| Formula | Case | Theory | Remark | lg of the substrate-to-substrate uptake rate ratio, W(110) divided by Si₃N₄, T = 250 °C | lg of the substrate-to-substrate uptake rate ratio, W(110) divided by Si₃N₄, T = 400 °C |
|---|---|---|---|---|---|
| bare W(110) against amorphous Si₃N₄ having 4.3 NH₂ and 4.3 NH sites per nm² | initial uptake of MoCl5 after the inhibitor trimethylamine (100 Pa; a full layer wherever it stays), partial pressure of the precursor: 10 Pa | transition-state theory on rev-vdW-DF2//r2SCAN+rVV10 (no better than guessing on published processes) | this method missed its lab check on sticking probabilities; first steps on ideal surfaces, not a film's selectivity; one patch of a glass that a learned potential made; the slab has a lower form; this approach missed its lab check on selectivity; uptake on Si3N4 may be too high; uptake on W(110) is rough | 0.0 | 0.5 |